triclinic Zr<sub>6</sub>RuSe [P-1] by SOGGA (remark: doubtful: it includes the strain energy of another functional's geometry) -> formation enthalpy -0.29 eV per atom
hexagonal MgZrSe<sub>2</sub> [P6<sub>3</sub>/mmc] by hybrid DFT (HSE06) -> formation enthalpy -1.42 eV per atom
monoclinic zirconium germanate [P2<sub>1</sub>/c] by DFT (r2SCAN) -> formation enthalpy -2.72 eV per atom
monoclinic CsRb<sub>3</sub>Cu<sub>2</sub>Sn<sub>2</sub> [Pm] by PET-OMAD-S (machine-learned potential) -> formation enthalpy 0.03 eV per atom
PdCu2Si [I-4m2] by DFT (r2SCAN) -> formation enthalpy -0.21 eV per atom
tetragonal Ti<sub>2</sub>Fe<sub>2</sub>Rh<sub>2</sub>GaAl [P-4m2] by AM05 (remark: doubtful: it includes the strain energy of another functional's geometry) -> formation enthalpy -0.74 eV per atom
monoclinic Ge<sub>3</sub>SnC<sub>4</sub> [Pm] by LAK (remark: doubtful: it includes the strain energy of another functional's geometry) -> formation enthalpy 0.97 eV per atom
monoclinic NaSr<sub>2</sub>Fe<sub>2</sub>N<sub>3</sub> [Cc] by PET-OMat-S (machine-learned potential) -> formation enthalpy -0.46 eV per atom
orthorhombic MnNi<sub>3</sub> [Pmmn] by SevenNet-0 (machine-learned potential) -> formation enthalpy -0.09 eV per atom
tetragonal Mg<sub>2</sub>AlO<sub>4</sub> [I4/mmm] by r²SCAN-L (remark: doubtful: it includes the strain energy of another functional's geometry) -> formation enthalpy -2.43 eV per atom
Ta4VW5 [P4/mmm] by r²SCAN+rVV10 -> formation enthalpy -0.08 eV per atom
TiPtPb [F-43m] by PET-OMAD-S (machine-learned potential) -> formation enthalpy -0.52 eV per atom